Calculated properties

BeZr2O2N2 (P21212) / DFT (r2SCAN) / net magnetic moment μ: 0.00 μB/atom
1T-TaS$_2$ / r2SCAN+rVV10 / net magnetic moment μ: 0.00 μB/atom